Calculated properties

orthorhombic B₄ThW(221) surface [No. 65]; r2SCAN meta-GGA; E_surf: 2.34 J/m²
triclinic KS₃Sn(010) surface [No. 2]; r²SCAN+rVV10; E_surf: 0.23 J/m²
orthorhombic Co₆Fe₅Ge(123) surface [No. 71]; r2SCAN meta-GGA; E_surf: 2.44 J/m²
Ni5GaAs [P4/mmm], (100) surface, no spin; r2SCAN meta-GGA; E_surf: 1.89 J/m²
tetragonal triiron boride(001) surface [No. 82]; r2SCAN meta-GGA; E_surf: 2.68 J/m²
rhombohedral Ca₂CuPd₃(011̄2) surface [No. 166]; r2SCAN meta-GGA; E_surf: 1.15 J/m²
tetragonal DyPt₂Si₂(101) surface [No. 139]; r2SCAN meta-GGA; E_surf: 1.41 J/m²
hexagonal B₆C₃Th₂Y(101̄1) surface [No. 191]; r2SCAN meta-GGA; E_surf: 1.96 J/m²